Simulation summary

one nitrogen atom introduced into the amorphous Ta2N structure (in one cell, at the highest saddle of the easiest endless path, with nearby atoms Ta 1.98, Ta 2.01, Ta 2.01, Ta 2.02 Å away, without zero-point energy) was studied in r²SCAN (remark: not checked against measurements; exchange with the host's own atoms wasn't searched, and may be easier; for H in metallic glasses such barriers are mostly above the measured ones; a learned potential made the glass), where its Ea for permeation from N2(g) per atom equals -0.40 eV and its diffusion energy barrier equals 1.92 eV.
Within r²SCAN, one fluorine atom introduced into the amorphous Ti35Si22N43 structure (in one cell, at the highest saddle of the easiest endless path, with nearby atoms Si 1.76, Ti 1.98, N 2.30 Å away, without zero-point energy) (remark: not checked against measurements; for H in metallic glasses such barriers are mostly above the measured ones; a learned potential made the glass) is found to have an Ea for permeation from F2(g) per atom of -1.99 eV.
Within PBEsol on rescaled r2SCAN geometries, one chlorine atom introduced into the amorphous Ti37Al27C36 structure (in one cell, at the highest saddle of the easiest endless path, with nearby atoms Al 2.35, Al 2.44, Ti 2.46, Ti 2.47, Ti 2.86 Å away, without zero-point energy) (remark: not checked against measurements; for H in metallic glasses such barriers are mostly above the measured ones; a learned potential made the glass) is found to have an Ea for permeation from Cl2(g) per atom of 1.49 eV.